According to r2SCAN meta-GGA, Ag2ScO4 (C2/c) has a CBM effective mass of 2.00 m0. At the r2SCAN+U level, Ni2Te3O8 (C2/c) shows a CBM effective mass of 2.50 m0. According to r2SCAN meta-GGA, CaAg2AlF8 (P2/m) has a CBM effective mass of 29.00 m0. According to r2SCAN meta-GGA, RbCdAsO4 (R-3) has a CBM effective mass of 0.45 m0.